formula, symmetry, system, theory, remark, result
CdZnTe2, P-4m2, -, HSE06 hybrid DFT, -, theoretical bandgap energy 1.75 eV
Sc3Zn2Ga, P4/mmm, -, HSEsol, -, electronic DOS in a window of about ±0.2 eV centered on the Fermi energy 0.499 states/eV per atom
Mo4Pt3Ag, Cmm2, -, rev-vdW-DF2, -, electronic DOS in a window of about ±0.2 eV centered on the Fermi energy 0.690 states/eV per atom
HfNiBi, F-43m, "(110) plane strained biaxially by +3%, remaining dimensions unchanged", HSE06 hybrid DFT, without LO-TO splitting, highest Γ-point phonon frequency 172 cm^-1
RuNi2Al3, P-3m1, -, HSE06 hybrid DFT, -, theoretical bandgap energy 0.00 eV
Mg6TeS5, Cm, -, DFT (PBEsol), -, static ε_r 7.2
ZnPb3S3Se, R3m, -, r²SCAN+rVV10+SOC, doubtful: the gap is so narrow that the bands may be inverted, directional harmonic mean hole mass ⟨1/m_h*⟩⁻¹ 0.343 m_0
Ba2ZrPtO6, Fm-3m, -, r2SCAN meta-GGA, -, cell parameter a 8.220 Å; calculated density 7.858 g/cm³; mean nearest-neighbour distance 2.209 Å